First-principles data

crystal & space group & method & formation energy from the elements [eV atom⁻¹] \\
\hline
Cs$_2$InAsTe & C2/m, monoclinic & r2SCAN+rVV10 & -0.84 \\
Sc$_3$SeS$_3$ & Cm, monoclinic & r2SCAN meta-GGA & -2.11 \\
B$_8$AsP & R3m, rhombohedral & r2SCAN+rVV10 & -0.24 \\
Y$_6$MgNi$_2$ & Immm, orthorhombic & r2SCAN meta-GGA & -0.19 \\